Simulation summary

| Compound | Space group | Method | Result |
|---|---|---|---|
| C$_{11}$H$_{10}$O$_{5}$ | P2$_{1}$, No. 4 | r2SCAN+rVV10 shifted to the HSE06 gap | real part of the refractive index at 589 nm with the electric field 24° off the a axis 1.52; refractive index at 589 nm at 34° to the c axis 1.89; b-axis refractive index at 589 nm 2.03 |
| ordered Cs$_{0.4}$Rb$_{0.6}$Cl | C2/m, No. 12 | r2SCAN+rVV10 | energy above hull (E$_{hull}$) 54 meV/atom; energy of cohesion 3.31 eV per atom; crystal density 3.07 g/cm3 |
| KScTe$_{2}$O$_{8}$ | C2/c, No. 15 | r2SCAN meta-GGA | shortest Te–O bond length 1.84 Å; shortest Sc–O bond length 2.02 Å; shortest K–O bond length 2.71 Å |
| Nb2MoTe6 | C2/m | r2SCAN+rVV10 | elastic constant C$_{46}$ 11.5 GPa |
| Zn2Ga4Al5 | P-1 | r2SCAN meta-GGA | imaginary part of the interband dielectric function at 3 eV 7.7; imaginary part of the interband dielectric function at 5 eV 1.5 |
| LiTlBaCl$_{4}$ | P2$_{1}$/m, No. 11 | r2SCAN+rVV10 | E$_{form}$ -2.19 eV per atom |
| Sr$_{2}$PtO$_{3}$ | Immm, No. 71 | r2SCAN meta-GGA | elastic constant C$_{11}$ 145 GPa; elastic constant C$_{12}$ 43.2 GPa; elastic constant C$_{13}$ 59.1 GPa; elastic constant C$_{22}$ 356 GPa; elastic constant C$_{23}$ 53.0 GPa; elastic constant C$_{33}$ 279 GPa |
| Pd$_{6}$CuBi | P4/mmm, No. 123 | r2SCAN meta-GGA | Pd-4d N(E$_{F}$) per eV per Pd atom 0.78; Cu-3d N(E$_{F}$) per eV per Cu atom 0.25; Bi-6s N(E$_{F}$) per eV per Bi atom 0.078; Bi-6p N(E$_{F}$) per eV per Bi atom 0.22 |